Simulation summary

We ran SevenNet-l3i5 (machine-learned potential) on LiSc$_2$BiO$_6$ (space group R3) and found that its incompressibility is 104 GPa.
We ran Stillinger-Weber (force field) on Cd$_4$HgS$_4$Se (space group R3m) and found that its incompressibility is 61 GPa.